Computed values

| Crystal | Symmetry | System | Theory | Remark | Result |
|---|---|---|---|---|---|
| RuHg₁₀PbSe₄S₈ | No. 1 | (12̄1)-oriented surface | r²SCAN+rVV10 | perhaps lowered by a distortion | surface energy 0.36 J/m2 |
| LiNa₂Sb | No. 216 | - | r²SCAN+rVV10 | - | volume 22.7 Å³/atom |